formula & functional & remark & result \\
\hline
tetragonal Hf$_{3}$Ge (110)/hexagonal WS$_{2}$ (0001) junction & r²SCAN+rVV10 & this method failed a lab check: work of separation & ideal work of separation (W$_{sep}$) 2.23 J/m² \\
Nb(110) on Y2SiO5(−111) (X2 oxyorthosilicate structure) & r²SCAN+rVV10 & this method failed its lab check & separation work 1.54 J/m²; min(W$_{sep}$, 2γ_metal) 1.54 J/m²; contact angle 112 degrees \\
bct In (110)/monoclinic La$_{2}$SiO$_{5}$ (10$\bar{1}$) junction & r²SCAN+rVV10 & this method failed a lab check: work of separation & ideal work of separation (W$_{sep}$) 0.56 J/m² \\
rock-salt NbN (100)/B32 LiGa (111) junction & r²SCAN+rVV10 & - & ideal work of separation (W$_{sep}$) 1.41 J/m²; minimum atom–atom distance between film and substrate 1.89 angstrom; contact potential -0.08 eV \\
pyrochlore Gd$_{2}$Ti$_{2}$O$_{7}$ (110) covered by cubic HoTl (110) & r²SCAN+rVV10 with HSE06 band edges & this method failed a lab check: a barrier's change between two metals on one substrate; 4f levels left out & electron barrier height 0.48 eV; hole barrier height 4.01 eV \\
Sb(0001) on SrMoO4(001) (scheelite structure) & r²SCAN+rVV10 with HSE06 band edges & - & electron barrier height 1.36 eV \\
cubic ZrIr$_{3}$ (100)/TiO$_{2}$ (112) (I4$_{1}$/amd) junction & r²SCAN+rVV10 & this method failed a lab check: work of separation & ideal work of separation (W$_{sep}$) 2.16 J/m² \\
amorphous Mg0.8Nb0.2O1.11N0.12 on monolayer MoTe2 & r2SCAN & a learned potential made the glass; this method failed its lab check & volumetric mass density of the gate dielectric 3.560 g/cc; high-frequency dielectric constant of the insulator 3.523 \\